Simulation summary

compound & system & theory & deformation energy of the sheet [eV] \\
\hline
Hf/1H-MoTe$_2$ monolayer with one upper-face Te monovacancy (one Hf atom, no substrate) & at the saddle point for penetration through the sheet & r2SCAN+rVV10 & 3.03 \\
one Ca atom on free-standing monolayer 1H-MoSe2 with two Se vacancies, one in each face and as close as they can be & at the transition state for passing through & r2SCAN+rVV10 & 3.84 \\